Calculated properties

We ran HISS on Ga2SeS in Cm, monoclinic (remark: doubtful: it includes the strain energy of another functional's geometry) and found that its mixing energy relative to GaSe and GaS in the R3m structure is 5.201 meV/atom.